Task: estimate the vdW-DF2 result for Ni4Co4AsP3 [I4mm, tetragonal].
Answer: energy of formation -0.25 eV per atom

Q: What does HSE06 give for YAl2 [P6/mmm]?
A: The density of states within about 0.2 eV of the Fermi level is 0.337 states/eV per atom and the mean Fermi velocity is 6.994 10⁵ m/s.